Computed values

PET-MAD-S 1.6 (machine-learned potential) run on CdYCu (P-62m, #189) finished: G_H = 30.21 GPa, Hill-averaged Young's modulus = 78.89 GPa, C11 = 107.4 GPa, C12 = 35.38 GPa, C13 = 61.52 GPa, C33 = 78.05 GPa
rVV10 run on InSe3 (P1) finished: V/N = 29.8 Å3/atom